DFT results

[r2SCAN+rVV10] individual Pd atom on the (111) surface of Al: nearest Al neighbor distance in the transition-state geometry of the most favorable hop = 2.34 Å, height above the topmost atom of the clean surface at the saddle point of the lowest-barrier hop = 1.57 Å, abs(m_s) of the adatom from Hirshfeld partitioning, saddle point of the lowest-barrier hop = 0.00 μB